{"formula": "BiAu2K4As", "sg": "Amm2", "xc": "r2SCAN+rVV10", "average K Bader charge [e]": 0.75, "average Au Bader charge [e]": -0.63, "average Bi Bader charge [e]": -0.82, "average As Bader charge [e]": -0.93}
{"formula": "SnGa2I8", "sg": "C2/m", "xc": "r2SCAN+rVV10", "nearest-neighbour bond length d(Ga–I) [Å]": 2.52, "nearest-neighbour bond length d(Sn–I) [Å]": 3.16}
{"formula": "K2ClF6", "sg": "C2/m", "xc": "DFT (r2SCAN)", "total magnetic moment per atom [μB per atom]": 0.00}
{"formula": "CdB2F8", "sg": "C2/c", "xc": "r2SCAN + spin-orbit coupling", "valence-band spin splitting Δv [meV]": 0.00, "spin-splitting coefficient αVB [eV Å]": 0.00, "conduction-band spin splitting Δc [meV]": 0.00, "linear spin-splitting coefficient of the conduction band [eV Å]": 0.00}
{"formula": "RuNi4Nb", "sg": "F-43m", "xc": "DFT (r2SCAN)", "Nb 4d contribution to N(EF) in states per eV per Nb atom": 0.93, "Ni 3d contribution to N(EF) in states per eV per Ni atom": 0.96, "Ru 4d contribution to N(EF) in states per eV per Ru atom": 1.48}
{"formula": "K4Ce3MnSe8", "sg": "R-3m", "xc": "r2SCAN+rVV10", "density of states at the Fermi level [per eV per atom]": 0.89}
{"formula": "Ni7SiAs2P2", "sg": "I4/mmm", "xc": "hybrid DFT (HSE06)", "calculated band gap [eV]": 0.00}
{"formula": "C4H4O2N2", "sg": "P21/c", "xc": "r2SCAN+rVV10", "energy above the hull (EAH) [meV/atom]": 534, "E_coh per atom [eV per atom]": 4.66, "mass per unit volume [g/cc]": 1.69}
{"formula": "BiScSr", "sg": "I4/mmm", "xc": "r2SCAN+rVV10", "volume-specific absorption cross-section σ_abs/V of a small sphere in H₂O (400–700 nm) [μm²/μm³]": 9.9, "volume-specific absorption cross-section σ_abs/V of a small sphere in H₂O (700–1350 nm) [μm²/μm³]": 6.8}
{"formula": "Zn5RuZr6", "sg": "Cmmm", "case": "99Ru Mössbauer resonance", "xc": "DFT (r2SCAN)", "Ru IS vs. Ru metal [mm/s]": 0.13, "nuclear quadrupole coupling constant of ruthenium [mm/s]": 0.13, "electric field gradient (EFG) Vzz at ruthenium nuclei [×10²¹ V/m²]": 1.70, "asymmetry parameter η of the Ru EFG tensor": 0.42}
{"formula": "NiPd3Sn6", "sg": "P21/c", "xc": "DFT (r2SCAN)", "electric field gradient (EFG) Vzz at nickel nuclei [×10²¹ V/m²]": -0.61, "asymmetry parameter η of the Ni EFG tensor": 0.86, "Ni NQCC (absolute value) [MHz]": 2.38, "highest pure quadrupole resonance frequency of nickel [MHz]": 1.33}
{"formula": "Au3Pd4Zr", "sg": "I4/mmm", "xc": "DFT (r2SCAN)", "Pd NQCC (absolute value) [MHz]": 103, "highest pure quadrupole resonance frequency of palladium [MHz]": 30.9}